{"compound": "orthorhombic Nb2CuO6", "method": "r2SCAN", "volume scaling exponent of the magnetic moment": 0.25, "bulk modulus B [GPa]": 129}